Computed values

Q: What does PBEsol on r²SCAN geometries give for Re interstitial in a-W$_4$N (relaxed from the largest voids, mean over sites) (remark: not checked against measurements; a learned potential made the glass)?
A: The solution energy (against bulk Re) is 1.16 eV.